Within hybrid DFT (HSE06), an As dangling bond (backed by two Ga and one As) with Se in place of the As near the interface of Al2O3 on As-terminated GaAs(001) (in GaAs, 1.2 Å from the lower As-terminated GaAs(001)/Al2O3 interface (no. 2)) (remark: one site in one model; this method missed its lab check) is found to have a transition level above valence band of GaAs (0/-1) of 1.02 eV and a transition level above valence band of GaAs (-1/-2) of 1.03 eV.